DFT results

- amorphous SiO2 with 4.1 OH/nm², tris(dimethylamino)silane adsorbed, 1.45 nm² cell, gas at 10 Pa: transition-state theory on ωB97M-V//r²SCAN+rVV10 (remark: not checked against measurements; one patch of a glass that a learned potential made; the slab has a lower form) log₁₀ of the equilibrium fractional surface coverage of the undissociated molecule at 250 °C, reactions excluded -4.7
- amorphous Si3N4 with 4.3×10¹⁴ cm⁻² NH2 and 4.3×10¹⁴ cm⁻² NH, Mo(CO)6 adsorbed, 1.16 nm² cell, gas at 10 Pa: transition-state theory on rev-vdW-DF2//r²SCAN+rVV10 (remark: not checked against measurements; one patch of a glass that a learned potential made; the slab has a lower form) log₁₀ of the equilibrium fractional surface coverage of the undissociated molecule at 250 °C, reactions excluded -9.8
- clean platinum (111) surface, 3-hexyne adsorbed, 1.07 nm² cell, gas at 10 Pa: transition-state theory on r²SCAN+rVV10 (remark: its electronic state is in doubt) log₁₀ of the equilibrium fractional surface coverage of the undissociated molecule at 250 °C, reactions excluded 0.0
- bare Mo(110), tetrakis(dimethylamido)hafnium adsorbed on a full inhibitor layer of 3-hexyne (bound by hexyne → C6H9* + ½ H2; 3.3 per nm²), 1.54 nm² cell, gas at 10 Pa: transition-state theory on rev-vdW-DF2//r²SCAN+rVV10 (remark: not checked against measurements; with estimated vibrations) log₁₀ of the equilibrium fractional surface coverage of the undissociated molecule at 250 °C, reactions excluded -10.1
- clean C54-TiSi2(001), HfCl4 adsorbed on a full inhibitor layer of butanethiol (bound by BuSH → C4H9S* + H*; 5.1 per nm²), 1.57 nm² cell, gas at 10 Pa: transition-state theory on rev-vdW-DF2//r²SCAN+rVV10 (remark: not checked against measurements; the slab has a lower form; with estimated vibrations) log₁₀ of the equilibrium fractional surface coverage of the undissociated molecule at 250 °C, reactions excluded -10.0
- clean ruthenium (0001) surface, (ethylcyclopentadienyl)(pyrrolyl)ruthenium adsorbed on a full inhibitor layer of butanethiol (bound by BuSH → C4H9S* + ½ H2; 5.7 per nm²), 1.57 nm² cell, gas at 10 Pa: transition-state theory on optB88-vdW//r²SCAN+rVV10 (remark: not checked against measurements; with estimated vibrations) log₁₀ of the equilibrium fractional surface coverage of the undissociated molecule at 250 °C, reactions excluded -8.3
- amorphous TiO2 with 4.1 OH/nm², bis(acetylacetonato)dioxomolybdenum adsorbed, 1.46 nm² cell, gas at 10 Pa: transition-state theory on ωB97M-V//r²SCAN+rVV10 (remark: not checked against measurements; a lower, reacted state exists; one patch of a glass that a learned potential made) log₁₀ of the equilibrium fractional surface coverage of the undissociated molecule at 250 °C, reactions excluded -1.0
- clean copper (111) surface, HfCl4 adsorbed on a full inhibitor layer of 1-octanethiol (bound by OctSH → C8H17S* + ½ H2; 6.1 per nm²), less one molecule per cell,, 1.48 nm² cell, gas at 10 Pa: transition-state theory on r²SCAN+rVV10 (remark: not checked against measurements; with estimated vibrations) log₁₀ of the equilibrium fractional surface coverage of the undissociated molecule at 250 °C, reactions excluded -8.9
- a-WO3 surface (4.1 OH nm⁻²) representing the native oxide of tungsten, H2 adsorbed on a full inhibitor layer of (dimethylamino)trimethylsilane (bound by SiMe3(NMe2) + H* → SiC3H9* + C2H7N; 2.7 per nm²), 1.46 nm² cell, gas at 10 Pa: transition-state theory on optB88-vdW//r²SCAN+rVV10 (remark: r2SCAN+rVV10 missed its lab check on layers' densities and losses; one patch of a glass that a learned potential made) log₁₀ of the equilibrium fractional surface coverage of the undissociated molecule at 250 °C, reactions excluded -7.5
- amorphous HfO2 with 6.7 OH/nm², tricarbonyl(2,3-dimethylbutadiene)ruthenium adsorbed, 1.19 nm² cell, gas at 10 Pa: transition-state theory on rev-vdW-DF2//r²SCAN+rVV10 (remark: not checked against measurements; one patch of a glass that a learned potential made) log₁₀ of the equilibrium fractional surface coverage of the undissociated molecule at 250 °C, reactions excluded -6.9
- amorphous Al2O3 with 7.2 OH/nm², benzoic acid adsorbed, 1.11 nm² cell, gas at 10 Pa: transition-state theory on rev-vdW-DF2//r²SCAN+rVV10 (remark: not checked against measurements; includes a surface proton's move; one patch of a glass that a learned potential made; the slab has a lower form) log₁₀ of the equilibrium fractional surface coverage of the undissociated molecule at 250 °C, reactions excluded -1.0
- amorphous Ta2O5 with 4.7 OH per nm², bis(ethylcyclopentadienyl)ruthenium adsorbed on a full inhibitor layer of trimethoxy(propyl)silane (bound by Si(nPr)(OMe)3 + H* → SiC5H13O2* + CH4O; 1.6 per nm²), less one molecule per cell,, 1.27 nm² cell, gas at 10 Pa: transition-state theory on HSE06-D3(BJ)//r²SCAN+rVV10 (remark: not checked against measurements; one patch of a glass that a learned potential made; the slab has a lower form; with estimated vibrations) log₁₀ of the equilibrium fractional surface coverage of the undissociated molecule at 250 °C, reactions excluded -2.8
- bare TiN(100), MoF6 adsorbed on a full inhibitor layer of aniline (bound by aniline → C6H6N* + ½ H2; 4.5 per nm²), 1.78 nm² cell, gas at 10 Pa: transition-state theory on optB88-vdW//r²SCAN+rVV10 (remark: not checked against measurements; it binds more strongly between the inhibitors; the adsorbed precursor is ionized, so this holds only at about one per cell; with estimated vibrations) log₁₀ of the equilibrium fractional surface coverage of the undissociated molecule at 400 °C, reactions excluded -4.0
- hydroxylated m-ZrO2(-111) with 4.5 × 10¹⁴ bridging OH/cm², tetrakis(dimethylamido)hafnium adsorbed on a full inhibitor layer of butylphosphonic acid (bound by BuPO3H2 + OH* → PC4H10O3* + H2O; 4.5 per nm²), 1.33 nm² cell, gas at 10 Pa: transition-state theory on optB88-vdW//r²SCAN+rVV10 (remark: not checked against measurements; the reference layer relaxed to a lower form; with estimated vibrations) log₁₀ of the equilibrium fractional surface coverage of the undissociated molecule at 250 °C, reactions excluded -6.5
- bare W(110), MoCl5 adsorbed on a full inhibitor layer of trimethoxy(propyl)silane (bound by Si(nPr)(OMe)3 → SiC5H13O2* + CH2O* + ½ H2; 2.0 per nm²), 1.48 nm² cell, gas at 10 Pa: transition-state theory on r²SCAN+rVV10 (remark: not checked against measurements; the reference layer relaxed to a lower form; with estimated vibrations) log₁₀ of the equilibrium fractional surface coverage of the undissociated molecule at 400 °C, reactions excluded 0.0